Calculated properties

| formula | system | theory | remark | result |
|---|---|---|---|---|
| Ge_Hf defect near the interface between amorphous HfO2 and the amorphous SiO2 beneath it | site in the amorphous HfO2 film, 0.1 Å off interface 2, CN = 7 (O) | HSE06 | one site in one model | total spin magnetization in charge state 0 0.00 μB; d_min of the Ge atom (bond to O, q = 0) 1.721 Å; IAO partial charge on Ge (charge state 0) 1.61 e |
| interstitial O near the interface of SiO2 on 4H-SiC(1-100) | 4.7 Å into the amorphous SiO2 from interface 2, bonded to 1 O + 1 Si at charge 0, bonded to 2 Si at charge -2 | HSE06 | one site in one model | total spin magnetization in charge state -2 0.00 μB; d_min of the O atom (bond to Si, q = -2) 1.610 Å; IAO partial charge on O (charge state -2) -0.94 e |
| N on Si's site with added H near the interface of nitrided SiO2 on Si(001) | 4.2 Å on the silicon side of interface no. 1 | HSE06 | one site in one model | total spin magnetization in charge state 0 0.00 μB |
| Ga dangling bond (backed by two As and one O) with Si in place of the Ga near the interface of Al2O3 on cation-terminated In0.5Ga0.5As(001) | in In0.5Ga0.5As, 0.3 Å from the lower cation-terminated In0.5Ga0.5As(001)/Al2O3 interface (no. 2) | HSE06 | one site in one model | total spin magnetization in charge state -1 1 μB; d_min of the Si atom (bond to O, q = -1) 1.669 Å; IAO partial charge on Si (charge state -1) 0.47 e; largest atomic Hirshfeld spin population, on In, charge state -1 0.29 μB |